Computed values

We ran HSE03 on Ba₂IrO₄(100) surface (space group I4/mmm, No. 139) (slab thickness = 4.0 Å) (remark: doubtful) and found that its E_vac − E_F is 2.99 eV.
We ran DFT (r2SCAN) on Hf₂CSe(112̄0) surface (space group R3m, No. 160) (slab thickness = 10.1 Å) and found that its surface energy σ is 2.14 J m-2.
We ran LAK on NiCuAl₄ (space group P3̄m1, No. 164) and found that its electronic DOS in a window of about ±0.4 eV centered on the Fermi energy is 0.351 states/eV per atom.
We ran vdW-DF-C09 on ordered Rb₀.₅Li₀.₅Cl (space group P4/nmm, No. 129) (remark: doubtful: it includes the strain energy of another functional's geometry) and found that its heat of formation is -2.18 eV atom⁻¹.
We ran hybrid DFT (HSE06) on Cr substituting for Cd in Cu2CdSiS4 (space group Pmn21) (1 in 4) and found that its substitution energy is 0.07 eV.
We ran HISS on the (101) surface of Ti3FeRh2 (space group P4/mmm) (8.4 Å film) (remark: doubtful: it includes the strain energy of another functional's geometry) and found that its surface energy σ is 2.83 J m-2.
When HfCrAl₄ (space group Pmma, No. 51) is calculated with DFT (PBEsol), the heat of formation is -0.10 eV atom⁻¹.
When a (001) thin film of Ba₃Au₂Ge₄ (thickness ≈ 9 Å, indices referred to the ordered cell, La substituted for the outermost Ba) is calculated with TM, the E_vac − E_F is 3.86 eV.
When a substitutional Cl impurity at the N site (ClN) in silver tetracyanoborate (space group P4̄3m, No. 215) (sublattice concentration 1/16) is calculated with hybrid DFT (HSE06), the calculated largest energy gap near the Fermi level is 2.504 eV and the calculated highest occupied to lowest unoccupied eigenvalue gap is 2.504 eV.
When niobium(101̄0) surface (space group P6₃/mmc, No. 194) (slab thickness = 4.7 Å) is calculated with DFT (r2SCAN), the average nearest-neighbor distance is 2.568 Å, the vertical distance between the film's topmost and bottommost nuclei is 2.830 Å and the shortest interatomic distance d_min is 2.527 Å.
When Sc substituting for Ta (site 3 of 3) in Ta5W3 (space group P4/mmm) (1 in 20) is calculated with r²SCAN+SOC, the electronic DOS in a window of about ±0.4 eV centered on the Fermi energy is 0.939 states/eV per atom.
When neutral H at an interstitial site (Hᵢ) in Sc₅Ir₃ (space group P1̄, No. 2) (Sc-rich limit, 32-atom supercell) is calculated with DFT (PBEsol), the energy of formation is -0.49 eV.